Simulation summary

In₂AlPAs₂ (No. 6), lattice fixed to that of In₂GaPAs₂ | HSE06 hybrid DFT | calculated band-gap energy: 1.23 eV
In2Al4P3Sb3 (P3m1), -3% biaxial strain in the (0001) plane | WC | calculated band-gap energy: 0.00 eV